r2SCAN on HSE06 geometries predicts that an O atom occupying a N lattice site next to a Ti atom occupying an Al lattice site in wurtzite aluminium nitride (charge 0, spin 1, about Cs symmetry, nucleus: Al with 4 N at 1.84 to 1.91 Å, 3.15 Å from the atom with the most spin, mean of 2 alike) (remark: the sign means little, as η is near 1) has an e²qQ/h of ²⁷Al of -3.26 MHz.

r2SCAN on HSE06 geometries gives a C atom occupying an O lattice site next to a C atom occupying an O lattice site in α-aluminium oxide (charge +1, spin 1/2, about C1 symmetry, nucleus: Al with 5 O at 1.86 to 1.98 Å and 1 C at 2.04 Å, 2.04 Å from the atom with the most spin) (remark: the sign means little, as η is near 1) an e²qQ/h of ²⁷Al of 3.50 MHz.